At the PET-OMat-S (machine-learned potential) level, Cd3Zn3Se3Te2S [Cm] shows an average volume per atom of 28 Å³ per atom.